Computed values

Ti6Co5Cu [Immm, orthorhombic] by r2SCAN -> n(Ti 3d) per atom summed over filled states 3.0, occupied Ti 3d band centre relative to EF -2.26 eV, n(Co 3d) per atom summed over filled states 7.8, occupied Co 3d band centre relative to EF -2.68 eV, n(Cu 3d) per atom summed over filled states 9.6, occupied Cu 3d band centre relative to EF -3.71 eV
C2H8BrN [C2/c, monoclinic] by r2SCAN+rVV10 shifted to the HSE06 gap -> refractive index extrapolated to infinite wavelength 1.61, electronic contribution to the dielectric constant 2.58, index of refraction at 589 nm 1.62, Δn (long-wavelength limit) 0.024, birefringence at a wavelength of 589 nm 0.026, Abbe number (νd) 45
Ni(SeO3)2 [P2_1/c, monoclinic] by r2SCAN+U -> n(Ni 3d) per atom summed over filled states 8.0, centre of gravity of the occupied Ni 3d states with respect to the top of the valence band -3.78 eV, n(Se 4p) per atom summed over filled states 2.0, centre of gravity of the occupied Se 4p states with respect to the top of the valence band -4.61 eV, n(O 2p) per atom summed over filled states 4.8, centre of gravity of the occupied O 2p states with respect to the top of the valence band -2.79 eV
Sc2FePtC [P4/mmm] by r2SCAN -> n(C 2p) per atom summed over filled states 3.6, occupied C 2p band centre relative to EF -3.39 eV
Ba5Os3O15Cl [P6_3cm, hexagonal] by r2SCAN -> nearest-neighbour Os–O distance 1.72 angstrom, nearest-neighbour Ba–O distance 2.72 angstrom, nearest-neighbour Ba–Cl distance 3.37 angstrom
Ni15Ti4O24 [P-3m1, trigonal] by r2SCAN+U -> net magnetization 0.37 μB/atom
Y2GaSe [R-3m, rhombohedral] by r2SCAN -> orbital-resolved DOS at EF for Y 4d (eV⁻¹ per Y atom) 0.48, orbital-resolved DOS at EF for Ga 4s (eV⁻¹ per Ga atom) 0.005, orbital-resolved DOS at EF for Ga 4p (eV⁻¹ per Ga atom) 0.36, orbital-resolved DOS at EF for Se 4p (eV⁻¹ per Se atom) 0.029
C16H11N3O2 [P-1, triclinic] by r2SCAN+rVV10 -> nearest-neighbour C–H distance 1.08 angstrom, nearest-neighbour C–O distance 1.21 angstrom, NN N–N separation 1.26 angstrom, NN C–C separation 1.33 angstrom, nearest-neighbour C–N distance 1.40 angstrom
Ta3CP [Cmcm, orthorhombic] by r2SCAN -> formation energy -0.76 eV/atom
Ba2Al2Sn5 [P4/mmm, tetragonal] by r2SCAN -> interband contribution to ε2 at 3 eV 11, interband contribution to ε2 at 5 eV 4.2
Cs4Au2Te [I-42d, tetragonal] by r2SCAN -> average QTAIM charge of Cs 0.76 e, average QTAIM charge of Au -0.81 e, average QTAIM charge of Te -1.41 e
NaLiV2O6 [C2/c, monoclinic] by r2SCAN shifted to the HSE06 gap -> refractive index extrapolated to infinite wavelength 1.92, electronic contribution to the dielectric constant 3.68, index of refraction at 589 nm 1.98, Δn (long-wavelength limit) 0.108, birefringence at a wavelength of 589 nm 0.112, Abbe number (νd) 23